DFT results

C₃H₃KN₁₀O₂ in P-1, triclinic; r²SCAN+rVV10; effective mass of electrons 15.00 m0
Rb₂NaZn₂F₇ in I4/mmm, tetragonal; r2SCAN; effective mass of electrons 0.49 m0
In₂Se₅ in C2/m, monoclinic; r²SCAN+rVV10; effective mass of electrons 0.24 m0
double perovskite Cs₂KInF₆; r2SCAN; effective mass of electrons 0.56 m0